Simulation summary

crystal; functional; remark; result
Im-3m Na (110)/P6/mmm YB₂ (10-11) interface; r²SCAN+rVV10; -; "work of separation per unit area 1.00 J m-2; d_min (film–substrate) 2.71 Å; ΔΦ (film relative to the substrate) -0.391 eV"
F-43m NiMnSb (110)/P3₁21 B₂O₃ (10-11) interface, coincidence cell 2; r²SCAN+rVV10; this method failed a lab check: work of separation; work of separation per unit area 0.291 J m-2
Fm-3m CaF₂ (110)/Fm-3m LiI (100) interface; r²SCAN+rVV10; -; "work of separation per unit area 0.553 J m-2; d_min (film–substrate) 1.83 Å; interface dipole barrier -1.66 eV"
Pm-3m YPd₃ (100)/P4₂/mnm MoO₂ (100) interface, coincidence cell 2; r²SCAN+rVV10; -; "work of separation per unit area 1.95 J m-2; d_min (film–substrate) 2.08 Å; ΔΦ (film relative to the substrate) -2.56 eV"
P6₃22 BaAl₂O₄ (0001)/P-3c1 Mg₄Nb₂O₉ (0001) interface; r²SCAN+rVV10; -; "work of separation per unit area 2.91 J m-2; d_min (film–substrate) 2.09 Å; interface dipole barrier 0.902 eV"
Im-3m W (110)/Fm-3m BaO (100) interface; r²SCAN+rVV10; this method failed a lab check: work of separation; work of separation per unit area 1.24 J m-2
Fd-3m YIr₂ (111)/R-3m PdCoO₂ (0001) interface; r²SCAN+rVV10; -; "work of separation per unit area 4.62 J m-2; d_min (film–substrate) 1.96 Å; ΔΦ (film relative to the substrate) -4.22 eV"
P-1 Nb₂Se₉ (001)/P4/nmm LaOF (001) interface; r²SCAN+rVV10; -; "work of separation per unit area 0.334 J m-2; d_min (film–substrate) 2.54 Å; interface dipole barrier -1.20 eV"
I4₁/a BaWO₄ (101)/P6₃/mmc MoSe₂ (0001) interface, coincidence cell 2; r²SCAN+rVV10; -; "work of separation per unit area 0.289 J m-2; d_min (film–substrate) 3.11 Å; interface dipole barrier -0.379 eV"
Pmc2₁ AlGaN₂ (100) [wurtzite (11-20)]/Fm-3m MgS (100) interface; r²SCAN+rVV10; -; "work of separation per unit area 2.42 J m-2; d_min (film–substrate) 2.08 Å; interface dipole barrier 0.668 eV"
P6/mmm LaCu₂ (10-10)/I4/mmm WSi₂ (001) interface, coincidence cell 3; r²SCAN+rVV10; -; "work of separation per unit area 3.39 J m-2; d_min (film–substrate) 2.17 Å; ΔΦ (film relative to the substrate) -0.816 eV"
anti-CdI2-structured Nb₂C (0001) with an Ag (001) overlayer; r²SCAN+rVV10; -; "interface separation energy 3.10 J m-2; metal–substrate work of adhesion Wa (not exceeding 2σ_metal) 2.59 J m-2; Young contact angle θY 0 deg; vertical distance across the interface 2.34 Å"
Fm-3m Al (100)/Fd-3m MgIn₂S₄ (100) interface; r²SCAN+rVV10; this method failed a lab check: work of separation; work of separation per unit area 1.06 J m-2
Cm AlGa3N4(010) [wurtzite (11-20)] on R3m BaTiO3(11-20); r²SCAN+rVV10; -; "work of separation per unit area 1.45 J m-2; d_min (film–substrate) 1.78 Å; interface dipole barrier 1.08 eV"
Pnnm RuAs2(001) on P42/nmc HfO2(101); r²SCAN+rVV10; -; "work of separation per unit area 1.03 J m-2; d_min (film–substrate) 1.91 Å; interface dipole barrier 0.732 eV"
Pnma YF₃ (010)/F-43m GaP (110) interface; r²SCAN+rVV10; -; "work of separation per unit area 0.295 J m-2; d_min (film–substrate) 1.91 Å; interface dipole barrier -0.168 eV"